Q: What does r2SCAN on r2SCAN+rVV10 geometries give for an O atom (bonded to H and C; donating an H bond to O) of intact adsorbed acetylacetone (enol) on clean (110) surface of GaAs (θ = 0.74 nm⁻²)?
A: The ground-state QTAIM charge of O is -1.21 e.

Q: What does r2SCAN+rVV10 give for AlN in the wurtzite structure with 2.08% C and 2.08% O anion substitution (single-domain configuration, supercell of Al48CN46O, σij = 0 for all components) (remark: not checked against measurements)?
A: The elastic stiffness constant C11 is 405 GPa, the elastic stiffness constant C12 is 142 GPa, the elastic stiffness constant C13 is 105 GPa, the elastic stiffness constant C33 is 361 GPa and the elastic stiffness constant C44 is 122 GPa.